Calculated properties

Within PBEsol, Rb2Ge3Te5 in C2/m is found to have a lowest zone-center optical phonon frequency (negative if imaginary) of 22.15 cm-1.
Zr6PdSe2 in P-62m was studied in PET-OMat-S (machine-learned potential), where its lowest zone-center optical phonon frequency (negative if imaginary) equals 85.06 cm-1.
C18H12N6NiS4 in P-1 (at 1 GPa) was studied in r2SCAN+D3(BJ), where its lowest zone-center optical phonon frequency (negative if imaginary) equals 52.11 cm-1.
Within PBEsol, PtCoO2 delafossite is found to have a lowest zone-center optical phonon frequency (negative if imaginary) of 161.1 cm-1.
Gd2Rh3Al in R-3m was studied in r²SCAN, where its lowest zone-center optical phonon frequency (negative if imaginary) equals 77.40 cm-1.
Within PET-OMat-S (machine-learned potential), PbGeAs2 in Fdd2 (remark: doubtful: it relaxed to a cell whose proportions differ from the given one's by over 8%) is found to have a lowest zone-center optical phonon frequency (negative if imaginary) of 37.42 cm-1.
perfluoropentacene in C2/m (at 2 GPa) was studied in PET-OMAD-S+D3(BJ) (machine-learned potential), where its lowest zone-center optical phonon frequency (negative if imaginary) equals 36.13 cm-1.
NbIrPb in F-43m was studied in PET-OMat-S (machine-learned potential), where its lowest zone-center optical phonon frequency (negative if imaginary) equals 153.9 cm-1.
Within MACE-MPA-0 (machine-learned potential), Mg3CdPbSeTe4 in Cm is found to have a lowest zone-center optical phonon frequency (negative if imaginary) of 23.44 cm-1.
TiSSe4O12 in P-1 was studied in MACE-MPA-0 (machine-learned potential), where its lowest zone-center optical phonon frequency (negative if imaginary) equals -376.0 cm-1.
La2V2Si3 in C2/m was studied in PET-OMat-S (machine-learned potential), where its lowest zone-center optical phonon frequency (negative if imaginary) equals 71.30 cm-1.
Within PET-MAD-S 1.6 (machine-learned potential), Mg4S2SeTe in P3m1 is found to have a lowest zone-center optical phonon frequency (negative if imaginary) of 26.82 cm-1.
Sb2AsTe in R-3m was studied in PBEsol, where its lowest zone-center optical phonon frequency (negative if imaginary) equals 53.18 cm-1.
Within PBEsol, Mg2ZrRh4Ge in P4/mmm is found to have a lowest zone-center optical phonon frequency (negative if imaginary) of 113.4 cm-1.
CoNi2In3 in P-3m1 was studied in PET-OMat-S (machine-learned potential), where its lowest zone-center optical phonon frequency (negative if imaginary) equals 83.95 cm-1.
KBiCl6 in R-3m was studied in PET-OMat-S (machine-learned potential), where its lowest zone-center optical phonon frequency (negative if imaginary) equals -49.31 cm-1.
PbZn3S2Se2 in Cmm2 was studied in PBEsol, where its lowest zone-center optical phonon frequency (negative if imaginary) equals 34.70 cm-1, its ε_∞ (isotropic average) equals 8.332 and its long-wavelength index of refraction (isotropic average) equals 2.887.
Within PET-OMAD-S (machine-learned potential), Hg2Zn3S5 in R3m is found to have a lowest zone-center optical phonon frequency (negative if imaginary) of 23.98 cm-1.
potassium tetrahydridozincate in I4/mmm was studied in SevenNet-0 (machine-learned potential), where its lowest zone-center optical phonon frequency (negative if imaginary) equals 87.93 cm-1.
Within r²SCAN, 4H-germanium is found to have a lowest zone-center optical phonon frequency (negative if imaginary) of 50.87 cm-1.
Within PET-OMat-S (machine-learned potential), Co2Pd2Ni3 in C2/m is found to have a lowest zone-center optical phonon frequency (negative if imaginary) of 110.5 cm-1.
Within HSE06+D3(BJ), C9H5F3MoO3 in P1 (at 8 GPa) is found to have a lowest zone-center optical phonon frequency (negative if imaginary) of 61.46 cm-1.
Within MACE-MPA-0 (machine-learned potential), Nb2Cu3Ti in P6_3/mmc is found to have a lowest zone-center optical phonon frequency (negative if imaginary) of 73.78 cm-1.
PbCdSeTe in P-4m2 was studied in PBEsol, where its lowest zone-center optical phonon frequency (negative if imaginary) equals -27.73 cm-1.
ZrNbNi12Sb2 in I4/mmm was studied in PBEsol, where its lowest zone-center optical phonon frequency (negative if imaginary) equals 111.0 cm-1.
MnCr3Ga4 in P4/mmm was studied in PBEsol, where its lowest zone-center optical phonon frequency (negative if imaginary) equals 90.17 cm-1.
YZr3N4 in P6_3/mmc was studied in PET-OMAD-S (machine-learned potential), where its lowest zone-center optical phonon frequency (negative if imaginary) equals 65.30 cm-1.
Within PET-OMat-S (machine-learned potential), Zr3Ru2Si4 in C2/m is found to have a lowest zone-center optical phonon frequency (negative if imaginary) of 109.6 cm-1.
Within PET-MAD-S 1.6 (machine-learned potential), Na2CdZnF6 in Fm-3m is found to have a lowest zone-center optical phonon frequency (negative if imaginary) of -141.2 cm-1.
Nb4Cu3 in P6/mmm was studied in HSE06, where its lowest zone-center optical phonon frequency (negative if imaginary) equals 103.7 cm-1.
Within PET-OMAD-S (machine-learned potential), Sr2IrRhZn4 in Amm2 is found to have a lowest zone-center optical phonon frequency (negative if imaginary) of 59.94 cm-1.
FePdNi6 in P4/mmm was studied in LDA, where its lowest zone-center optical phonon frequency (negative if imaginary) equals 143.0 cm-1.